First-principles data

formula & symmetry & system & method & remark & result \\
\hline
diamond cubic Si & - & Si interstitial neighboring substitutional Al, net spin 1 μB at charge +2 and 0 μB at charge +1 & hybrid DFT (HSE06) & it has rearranged away from the named sites; such values missed their lab check & emission width at 0 K (electron capture at charge +2) 0.04 eV; emission width at 0 K (hole capture at charge +1) 0.05 eV \\
4H-SiC & P63mc, #186 & missing C atom neighboring a P-on-Si substitution, on the hexagonal site of Si and the quasi-cubic site of C, net spin 0 μB at charge +3 and 1 μB at charge +2, in a metastable form at charge +2 & HISS & the pair isn't bound at some charges; such values missed their lab check & emission width at 0 K (electron capture at charge +3) 0.38 eV \\
beta-Si3N4 & - & missing N atom neighboring an O-on-N substitution, on the N site with 3 Si neighbours at a mean 1.73 Å and the N site with 3 Si neighbours at a mean 1.74 Å, net spin 1 μB at charge -1 and 0 μB at charge -2 & hybrid DFT (HSE06) & such values missed their lab check & emission width at 0 K (electron capture at charge -1) 0.47 eV; emission width at 0 K (hole capture at charge -2) 0.56 eV \\
baddeleyite-type HfO2 & - & interstitial F neighboring a Ca-on-Hf substitution, net spin 1 μB at charge -2 and 0 μB at charge -3, in a metastable form at charge -2 & HISS & one charge is never the lowest (negative U); the host also self-traps holes; such values missed their lab check & emission width at 0 K (hole capture at charge -3) 0.56 eV \\
ordered Hf0.5Zr0.5O2 & Pc, #7 & Ag-on-Hf substitution, net spin 1 μB at charge -2 and 0 μB at charge -3 & HISS & such values missed their lab check & emission width at 0 K (electron capture at charge -2) 0.60 eV \\
monoclinic ZrO2 & - & Nb-on-Zr substitution, net spin 0 μB at charge +1 and 1 μB at charge 0 & hybrid DFT (HSE06) & the host also self-traps holes; such values missed their lab check & emission width at 0 K (hole capture at charge 0) 0.57 eV \\
wurtzite AlN & - & missing Al atom neighboring a C-on-N substitution, net spin 0 μB at charge 0 and 1 μB at charge -1, in a metastable form at charge -1 & DFT (r2SCAN) & it has rearranged away from the named sites; one charge is never the lowest (negative U); the same atoms are lower as another defect; such values missed their lab check & emission width at 0 K (hole capture at charge -1) 0.62 eV \\
rutile GeO2 & - & Hg-on-Ge substitution, net spin 1 μB at charge +1 and 2 μB at charge 0 & HISS & such values missed their lab check & emission width at 0 K (electron capture at charge +1) 0.70 eV \\
diamond (C) & - & substitutional Zn, net spin 2 μB at charge 0 and 1 μB at charge -1 & HISS & the spin is unsure; such values missed their lab check & emission width at 0 K (electron capture at charge 0) 0.27 eV; emission width at 0 K (hole capture at charge -1) 0.26 eV \\
alpha-Al2O3 & - & Mo-on-Al substitution, net spin 0 μB at charge -3 and 1 μB at charge -4, in a metastable form at charge -3 & hybrid DFT (HSE06) & a lower electronic state was found; an unsure charge correction; such values missed their lab check & emission width at 0 K (hole capture at charge -4) 0.69 eV \\
cubic BN & F-43m, #216 & interstitial H, net spin 1 μB at charge 0 and 0 μB at charge -1, in a metastable form at charge -1 & DD-r2SCAN & such values missed their lab check & emission width at 0 K (hole capture at charge -1) 0.83 eV \\
beta-Ga2O3 & C2/m, #12 & Bi-on-Ga substitution, on the Ga site with 6 O neighbours at a mean 2.00 Å, net spin 1 μB at charge +1 and 0 μB at charge 0 & hybrid DFT (HSE06) & the host also self-traps holes; such values missed their lab check & emission width at 0 K (hole capture at charge 0) 0.51 eV \\
zinc-blende GaAs & F-43m, #216 & interstitial H neighboring a missing Ga atom, net spin 1 μB at charge -1 and 0 μB at charge -2 & HISS & such values missed their lab check & emission width at 0 K (electron capture at charge -1) 0.18 eV \\
bixbyite Y2O3 & - & Zn-on-Y substitution, on the Y site with 6 O neighbours at a mean 2.28 Å, net spin 1 μB at charge 0 and 0 μB at charge -1 & DD-r2SCAN & the same atoms are lower as another defect; such values missed their lab check & emission width at 0 K (electron capture at charge 0) 0.56 eV \\
3C-GaP & - & Rh-on-Ga substitution, net spin 3 μB at charge -1 and 2 μB at charge -2 & DFT (r2SCAN) & such values missed their lab check & emission width at 0 K (hole capture at charge -2) 0.14 eV \\
diamond-cubic Ge & Fd-3m & Pd on Ge's site, net spin 0 μB at charge 0 and 1 μB at charge -1 & DFT (r2SCAN) & the spin is unsure; such values missed their lab check & emission width at 0 K (hole capture at charge -1) 0.04 eV \\
tetragonal rutile SnO2 & - & Pd-on-Sn substitution, net spin 1 μB at charge +1 and 0 μB at charge 0 & HISS & such values missed their lab check & emission width at 0 K (electron capture at charge +1) 0.51 eV \\
zinc-blende ZnS & - & Pb-on-Zn substitution, net spin 0 μB at charge +2 and 1 μB at charge +1 & DFT (r2SCAN) & such values missed their lab check & emission width at 0 K (electron capture at charge +2) 0.32 eV \\